First-principles data

DFT-PBE gives CsPbCl3 (Amm2) a formation energy of -1.57 eV/atom. PBE+D3(BJ) predicts that ordered Mg0.5Zn0.5H2O2 (P2/m) has a formation energy of -1.49 eV/atom. DFT-PBE predicts that RuNiSi4 (C2/m) (remark: doubtful: it includes the strain energy of another functional's geometry) has a formation energy of -0.37 eV/atom. DFT-PBE predicts that PbCdTe2 (R-3m) (remark: doubtful: it includes the strain energy of another functional's geometry) has a formation energy of -0.32 eV/atom. DFT-PBE gives ordered W0.5Mo0.5N (Pmc21) (remark: doubtful: it includes the strain energy of another functional's geometry) a formation energy of -0.31 eV/atom. DFT-r2SCAN gives ordered Hf0.5Zr0.5SiO4 (I-4m2) a formation energy of -3.44 eV/atom. DFT-PBE predicts that ordered HfTa0.25Nb0.75Re (P2/m) has a formation energy of -0.30 eV/atom. DFT-PBEsol gives Ti2CN (R-3m) a formation energy of -1.47 eV/atom.